| formula | system | functional | remark | E(TS) − E(adsorbed reactants) [eV] | transition-state energy relative to the separated reactants [eV] | E_a,rev (from adsorbed products) [eV] | overall barrier height including desorption, max(E_j − E_i) over all states i and later states j [eV] |
|---|---|---|---|---|---|---|---|
| (101) face of α-cristobalite (SiO₂) bearing 4.9 single silanols (≡Si–OH) per square nanometre | reaction O-H* + Si(OEt)4 + MeNH2 → O-Si(OEt)3* + EtOH + MeNH2 (first ligand exchange), 1.63 nm² supercell | r2SCAN+rVV10 | this method missed its lab check on barriers | 0.65 | -1.50 | 0.99 | 1.72 |